DFT results

* fluorinated monoclinic HfO2(-111), with 18.3 F per nm², reaction Hf* + CO(g) → Hf(CO)* at a top Hf atom (originally bonded to 6 F; already out on the surface, 6.3 Å from its lattice site), in a rebuilt form of the surface, 1.31 nm² cell: HSE06-D3(BJ)//r2SCAN+rVV10 (remark: not checked against measurements; a state may be metastable; the surface has many rebuilt forms, and lower ones may exist; the surface is metastable, as it has a lower form) ΔE_uptake of the ligand -0.49 eV
* six-coordinate site of α-AlF₃(01-12), reaction Al* + F* + HBr(g) → AlBr* + HF(g) at a top Al atom (originally bonded to 6 F), 1.92 nm^2 surface supercell: r2SCAN+rVV10 (remark: not checked against measurements) ΔE_uptake of the ligand 0.38 eV